DFT results

Task: estimate the DFT-PBEsol result for a neutral silicon vacancy defect (Vac_{Si}) (site 3 of 3) in GeSi₇ [R3, rhombohedral] (32-atom cell).
Answer: mean density of states in a window of roughly ±0.4 eV centred on E_F 0.185 states/eV per atom

Q: What does DFT-HSE06 give for a (112̄0) slab of ScAlN₂ [P3m1, trigonal] (10.0 Å film)?
A: The calculated E_g is 3.20 eV.

Q: What does WC give for K₄IBr₂Cl [I4/mmm, tetragonal]?
A: The harmonic average of the effective mass of holes over crystal directions is 0.827 m₀.

Task: estimate the DFT-PBEsol result for a (112̄0) slab of NiAs-type palladium antimonide (8.1 Å film) (remark: doubtful: it includes the strain energy of another functional's geometry).
Answer: surface energy 0.92 J m⁻²